Calculated properties

rhombohedral GdY intermetallic (R-3m)
functional: WC
remark: not the ground state
net magnetization: 3.64 Bohr magnetons per atom